With optB88-vdW, we obtain for Ni2W (space group Immm, No. 71) (biaxial ε_∥ = -1%, (001) plane) a computed band gap of 0.00 eV.